Calculations on the nitrogen vacancy with an added hydrogen atom near the interface of Al2O3 deposited on GaN(0001) (d = 6.2 Å into GaN, interface 2: N-polar GaN(000-1)/Al2O3) with HSE06 (remark: one site in one model; the passivant doesn't stay bonded at the defect; not checked against measurements) yield a passivation reaction energy (negative if exothermic) exchanging atoms with H2 molecules (Fermi level at mid-gap of GaN) of 0.21 eV.
Calculations on the Si(Al)–Cl(O) pair in α-alumina (space group R-3c) (charge +1, spin 1/2, about C1 symmetry, nucleus: Si with 3 O at 1.68 to 1.73 Å and 1 Cl at 2.38 Å, part of the defect and with the most spin) with DD-PBE0 on HSE06 geometries (remark: this charge is never the stable one; the isotropic part lacks core polarization) yield an isotropic ²⁹Si hyperfine coupling a of -2295 MHz and an axial ²⁹Si hyperfine coupling b (A∥ = a + 2b) of -52.8 MHz.
With r²SCAN on HSE06 geometries, we obtain for F on O's site next to Nb on Zr's site in monoclinic ZrO2 (space group P21/c) (charge 0, spin 1, on the O site with 3 Zr at a mean 2.09 Å, about C1 symmetry, nucleus: Nb with 6 O at 2.09 to 2.28 Å and 1 F at 2.22 Å, part of the defect and with the most spin) a net spin on the atom (in its Voronoi cell) of 1.437 electrons.
With HSE06, we obtain for B on Ga's site next to Li on Ga's site in wurtzite GaN (space group P63mc) (net spin 1 μB at charge +1 and 0 μB at charge 0, in a metastable form at charge 0) (remark: the same atoms are lower as another defect) a mass-weighted displacement ΔQ between the charge states (+1/0) of 4.01 amu^½ Å and a largest displacement of an atom between the charge states (+1/0) of 0.43 Å.
Calculations on an O atom (bonded to 2 In, 1 Ga and 1 Zn at 1.85 to 2.43 Å) in amorphous 3:2:1 indium-gallium-zinc oxide (quenched sample no. 8, free of defects) with r²SCAN with semicore states (remark: such values missed their lab check; a learned potential made the glass) yield a quadrupole coupling C_Q of ¹⁷O of -3.30 MHz.
Calculations on the band of the bend of OH bonded to Si (mixed with the Si-O stretch of OH bonded to Si; the lower in wavenumber of 2 such; 2 modes per cell) at the reacting site after the step O-H* + SiMe3Cl → O-SiMe3* + HCl on amorphous SiO2 with 4.1 OH per nm² (1.5 nm² cell) with rev-vdW-DF2 (remark: such values missed their lab check in r2SCAN+rVV10; one small patch, and a learned potential made the glass; the product may have lower forms) yield a harmonic wavenumber (intensity-weighted mean) of 896 cm-1.
Calculations on the point defect Mn(i) in diamond-cubic germanium (space group Fd-3m) (at the measured lattice, charge +2, spin 5/2, about Td symmetry, nucleus: Ge with 4 Ge at 2.44 to 2.45 Å, 5.02 Å from the atom with the most spin, mean of 4 alike) with HSE06 yield a net spin on the atom (in its Voronoi cell) of 0.015 electrons, a net s spin on the atom (in its PAW sphere) of 0.002 electrons, a net p spin on the atom (in its PAW sphere) of 0.007 electrons and a net d spin on the atom (in its PAW sphere) of 0.001 electrons.
With r²SCAN on HSE06 geometries, we obtain for the point defect Au(Si) in 4H-silicon carbide (4H polytype, charge 0, spin 3/2, on the hexagonal site of Si, about C3v symmetry, nucleus: Au with 4 C at 2.12 to 2.13 Å, part of the defect and with the most spin) (remark: transition-metal guests' couplings missed their lab check; the orbital term is left out, and may be large) an isotropic ¹⁹⁷Au hyperfine coupling a of -70.5 MHz and an axial ¹⁹⁷Au hyperfine coupling b (A∥ = a + 2b) of -0.13 MHz.
With r²SCAN+rVV10, we obtain for (0001)-oriented wurtzite Zn0.67Mg0.33O between short-circuited hafnium-terminated HfN(111) electrodes (8 cation planes thick, ordered alloy (minority cations in zigzag chains), epitaxially strained rock-salt HfN, single polar domain, cation planes indexed along the polarization direction) (remark: not checked against measurements; an interface reacted) a mean cation Bader charge in cation plane 1 of 0.55 e, a mean cation Bader charge in cation plane 2 of 1.39 e, a mean cation Bader charge in cation plane 3 of 1.41 e, a mean cation Bader charge in cation plane 4 of 1.41 e, a mean cation Bader charge in cation plane 5 of 1.41 e and a mean cation Bader charge in cation plane 6 of 1.40 e.
Calculations on those unreacted Si-H bonds that were held in place (5 per cell) around the step Si-H* + MoO2Cl2 → Si-MoO2Cl* + HCl on H-passivated Si(111) surface with one H bonded to each top-layer Si (computational cell 1.2 nm² in area) with finite-field PBEsol (remark: not checked against measurements; each bond is taken as a local mode) yield a summed infrared intensity of their stretches (before the step, field normal to the surface) of 57 km/mol.
Calculations on the fcc Au Σ9 (221)/[1-10] symmetric tilt GB with Tl substituted for Au (GB coverage of one Tl atom per 0.51 nm², uniaxial strain along the GB normal at 0 K with no lateral strain, 76-site bicrystal supercell, shortest dimension 5.8 Å, 13 Å between GBs, zero strain at the solute-free bicrystal length, positive in tension) with RPBE yield a normal stress (at 0% strain) of -0.9 GPa, a normal stress (at 3% strain) of 2.3 GPa, a normal stress (at 6% strain) of 2.6 GPa, a normal stress (at 9% strain) of 3.0 GPa, a normal stress (at 12% strain) of 3.6 GPa and a normal stress (at 15% strain) of 4.5 GPa.
Calculations on the aqueous equilibrium [Ru(C3H4N2)2(H2O)4]³⁺ ⇌ [Ru(C3H4N2)2(OH)(H2O)3]²⁺ + H⁺ (ligand, in any protonation state: pyrazole) with ωB97M-V/SMD//B3LYP-D4 with no outer waters and a literature proton hydration energy (remark: this method missed its lab check; the method's mean absolute error on like measurements is 4.1 log units) yield a pKa at 25 °C of -6.7 and a standard Gibbs energy of reaction at 25 °C of -38.3 kJ/mol.
Calculations on an ordered monolayer of the carboxylic acid C12H25NO2 (R-COOH → RCOO* + H*, R = 11-aminoundecyl, H* on a surface anion) on clean anatase TiO2(101) surface (3.45 molecules/nm², 2 per cell) with rev-vdW-DF2 (remark: this kind of calculation missed its lab check; such changes were mostly too negative) yield a change in work function on coating (the step in the vacuum level, with no band bending) of -1.08 eV.
Calculations on the aqueous cleavage of the Al-O bond of [Al(OH)3-OSi(OH)3]⁻ (a cluster model of a silicate of Al) by water (hydrolytic cleavage in neat water with 3 additional explicit waters) with ωB97M-V/C-PCM//B3LYP-D4 (remark: this method missed its lab check; the change with temperature is unreliable; the metal has fewer neighbors than in many solids, so may react far more easily than its film; the metal may hold too few waters; ωB97M-V's barriers on metals are below measured ones; forms with a further bridge, which can be much lower, were left out) yield a log10 of the Eyring rate per bond in s⁻¹ (80 °C, in pure water) of 4.0 and a log10 of the Eyring rate per bond in s⁻¹ (160 °C, in pure water) of 3.9.
With r²SCAN with semicore states, we obtain for an O atom (bonded to 1 Ga and 3 Zn at 1.86 to 2.02 Å) in amorphous 2:1:2 indium-gallium-zinc oxide (quenched sample no. 6, free of defects) (remark: such values missed their lab check; a learned potential made the glass) a quadrupole coupling C_Q of ¹⁷O of 1.34 MHz.
Calculations on a Ga atom (bonded to 6 O at 1.86 to 2.17 Å) in In-Ga-O in the amorphous phase (In:Ga at. ratio 2:1) (quenched sample no. 8, free of defects) with LAK on r²SCAN geometries (remark: such values missed their lab check; a learned potential made the glass) yield a quadrupole coupling C_Q of ⁷¹Ga of -26.7 MHz.
Calculations on the point defect Ce(Y) in YAl3N4 (space group Cm) (ordered phase of the alloy) with r2SCAN yield a unpaired electrons (charge +1) of 0.0, a unpaired electrons (charge 0) of 1 and a local moment on the Ce atom (charge 0, in its PAW sphere) of 0.75 μB.
With ωB97X-D3(BJ), we obtain for the reactant complex of the gas-phase protolysis Ni(tmeda)Cl2 + H2O2 → Ni(tmeda)(OOH)Cl + HCl (triplet; tmeda: tetramethylethylenediamine) an entropy at 298 K and 1 bar relative to the separated reactants of -173.1 J/(mol K), a total Hirshfeld charge on the first reactant's atoms of -0.02 e and a net spin population on the first reactant's atoms of 1.96.
Calculations on layered hexagonal (held flat) GaN with Mg on 12.5% of the cation sites and Mo on 4.17% of the cation sites (stress-free, one quasi-random Ga40Mg6Mo2N48 cell) with r2SCAN (remark: not checked against measurements) yield a lattice constant a of 3.343 Å and a lattice constant c of 4.677 Å.
With ωB97M-V/C-PCM//B3LYP-D4, we obtain for aqueous-phase scission of the aluminum–nitrogen bond in Al(OH)2(H2O)-NHAl(OH)2(H2O) (a molecular model for AlN) by NH3 (with 3 extra explicit water molecules and 1 M etchant, route where the new group first attaches to the metal) (remark: this method missed its lab check; the metal has fewer neighbors than in many solids, so may react far more easily than its film; the metal may hold too few waters; ωB97M-V's barriers on metals are below measured ones; forms with a further bridge, which can be much lower, were left out) a Gibbs energy barrier at 25 °C (largest rise from the reactants or any minimum reached first) of 53.5 kJ/mol and a log10 of the Eyring rate per bond in s⁻¹ (25 °C, 1 mol/L of etchant) of 3.4.
With PBEsol, we obtain for Cl substituting for Si at the metastable form of the coincidence interface of C54 TiSi2(001) with N-terminated TiN(111) (one solute per 1.38 nm² of interface, 7:19 surface-cell match, rotation angle 4.2°, TiN under -3.1% and -3.6% in-plane strain, a shortest, c longest) (remark: the same calculation in r2SCAN missed its lab check; an idealized interface, with no sites tried inside the TiN; the clean interface may be only metastable; the fracture surfaces are metastable; the conductor would break within itself first) a Rice-Wang change in the work of separation per solute atom (negative if embrittling) (solute on the TiSi2 fracture surface) of -2.86 eV.
With PBEsol, we obtain for B atoms randomly occupying interstitial sites in cobalt (Co) (space group P6_3/mmc) (defect-to-lattice-site ratio 3.1:100, initial spin moments aligned parallel) a rough share of the projected density of states at the Fermi level (on Co) of 100 % and a rough share of the projected density of states at the Fermi level (on B) of 0.0 %.
Calculations on an F atom (in F5W; bonded to W; F-W 1.87 Å) of the adsorbed product of the step WF6 → WF5* + F* on clean Pd(111) (surface coverage 0.95 nm⁻²) with r²SCAN ΔSCF on r²SCAN+rVV10 geometries (remark: not checked against measurements; the product may have lower forms) yield an initial-state part of the F 1s shift (relative to F bonded to W in gaseous WF6, after adding the adsorbate-free surface's work function) of -2.21 eV.
With HSE06 on r²SCAN geometries, we obtain for an In atom (bonded to 6 O; 3.08 Å from the defect) at interstitial H (charge -1; as H on metal; nearest metals Zn at 1.6 Å, In at 2.2 Å, Zn at 2.4 Å, In at 3.1 Å and Zn at 3.1 Å) in In-Zn-O in the amorphous phase (In:Zn at. ratio 1:2) (remark: such values missed their lab check, which had only other elements; a learned potential made the glass; usually not the lowest form at this charge) a quadrupole coupling C_Q of ¹¹⁵In of 204 MHz.
With RPBE on rescaled r²SCAN geometries, we obtain for a suspended 0.6 nm diameter [100]-oriented nanowire of ScAl (space group Pm-3m) (5 atoms/cell, cell formula Al3Sc2) (remark: functionals differ widely on its moments) a largest atomic magnetic moment of 0.08 μB, a lowest atomic magnetic moment (negative if opposed to the largest) of 0.00 μB and a net sum of the atomic magnetic moments (per 5-atom cell) of 0.14 μB.
With RPBE, we obtain for germanium dangling bond with two Ge neighbors and one O neighbor, near the interface between Ge(001) and GeO2 (0.9 Å into the Ge from interface 1, total charge 0, reaction: among the atoms of Ge-H + HCl, a step that breaks Ge-H and O-H and forms Ge-Cl and H-H) (remark: one path at one site in one model; a more direct path may be much lower; not checked against measurements) an energy of the transition state relative to the neutral passivated site alone and HCl in the gas of 2.22 eV.
Calculations on a Cl atom (in Cl3Si; bonded to Si) of reacted SiCl4 (split into Cl3Si (on Hf and O) and Cl (with no bond to the surface)) on hydroxylated monoclinic (-111) HfO2 with surface densities of 2.3 × 10¹⁴ cm⁻² terminal OH, 2.3 × 10¹⁴ cm⁻² bridging OH and 2.3 × 10¹⁴ cm⁻² H2O (surface coverage 0.76 nm⁻²) with r²SCAN ΔSCF on r²SCAN+rVV10 geometries (remark: not checked against measurements; other products may be lower) yield a core-level Cl 2p3/2 binding-energy shift (relative to Cl bonded to Si in gaseous SiCl4) of -3.58 eV, an initial-state part of the Cl 2p3/2 shift (relative to Cl bonded to Si in gaseous SiCl4) of -2.36 eV and a final-state (screening) part of the Cl 2p3/2 shift (relative to Cl bonded to Si in gaseous SiCl4) of -1.22 eV.
With r2SCAN, we obtain for the Y(Hf)–C(O) pair in ordered Hf0.5Zr0.5O2 (space group Pc) (polar orthorhombic phase, alternating Hf/Zr (001) layers, charge state +1, O site coordinated by 2 Zr (2.04–2.16 Å) and 1 Hf (2.13 Å)) (remark: such values missed their lab check) an initial-state O 1s binding-energy shift from the perfect crystal (one atom 4.0 Å from the defect's centre) of 0.07 eV.
With ωB97X-D3(BJ), we obtain for the product complex of the gas-phase protolysis Si(OCH3)4 + N2H4 → Si(NHNH2)(OCH3)3 + CH3OH (singlet) a H-O distance (bond that the reaction forms) of 0.97 Å and a H-O Mayer bond order (bond that the reaction forms) of 0.96.
Calculations on Rh diffusion via vacancies in hafnium carbide (HfC) (space group Fm-3m) (at a C lattice site with a paired C vacancy, rich limits bounded by the pure elements or by spontaneously forming vacancies, no competing compounds included) with r2SCAN (remark: this method missed its lab check; diffusion in real samples may be far faster) yield an activation energy of diffusion with equilibrium vacancies (Hf-rich) of 3.01 eV and an activation energy of diffusion with equilibrium vacancies (C-rich) of 4.46 eV.
With rev-vdW-DF2, we obtain for the transition state for diffusion of O into the N-terminated ε-TaN(10-11) surface (O overlayer of 4.8 nm⁻² (4/cell), least-bound adatom between its lowest-energy sites at depth ≤ 2.15 Å and at 2.15–4.3 Å, the rest remaining on the surface) (remark: the saddle leads to a state with a displaced host atom) a vibrational frequency of O in the fixed host (lower of two modes across the path) of 655 cm⁻¹ and a vibrational frequency of O in the fixed host (higher of two modes across the path) of 754 cm⁻¹.
With PBEsol on rescaled r²SCAN geometries, we obtain for iodine trapped by the ruthenium vacancy in ruthenium monosilicide (RuSi) (space group Pm-3m) (I neighbouring 8 Si and 6 Ru, vacancy creation included, I from HI precursor giving off H2, Ru removed to its elemental phase) (remark: not checked against measurements) a solution energy (without zero-point energy) of 8.31 eV and a solution energy (with zero-point energy from r2SCAN) of 8.32 eV.